Computed values

According to GLLB-SC, a sheet of ordered PtSe0.25S1.75 (+0.5% in-plane biaxial strain) has a calculated band-gap energy of 2.58 eV.
At the AM05 level, CuRh2O4 (Fd-3m) (+0.75% uniaxial strain along [110]) (remark: doubtful) shows a density of states within about 0.4 eV of the Fermi energy of 0.655 states/eV per atom and a spin polarisation in the vicinity of the Fermi level of -16.47 %.